DFT results

According to r2SCAN meta-GGA, intermetallic ZrRh₅Ga₄ (P4/mmm) has a formation energy of -0.76 eV per atom.

According to r2SCAN meta-GGA, Ca2Rh5B2Sb (P4/mbm) has a quadrupole coupling size (B) of 0.424 MHz, a highest NQR line (B) of 0.232 MHz, a field gradient Vzz (Sb) of 23.1 ×10²¹ V/m², a field gradient's asymmetry (Sb) of 0.00, a quadrupole coupling size (Sb) of 303 MHz and a highest NQR line (Sb) of 91.0 MHz.

At the r2SCAN meta-GGA level, the scandium nickel aluminum silicide Sc₂NiAl₄Si₂ (I4/mmm) shows an electrons per atom (filled shells, Si 3p) of 3.1 and a band centre from the Fermi level (filled shells, Si 3p) of -3.42 eV.

According to r2SCAN meta-GGA, intermetallic ThPd₆Pb (P4/mmm) has a field gradient Vzz (Th) of 5.25 ×10²¹ V/m², a field gradient's asymmetry (Th) of 0.00, a quadrupole coupling size (Th) of 395 MHz and a highest NQR line (Th) of 118 MHz.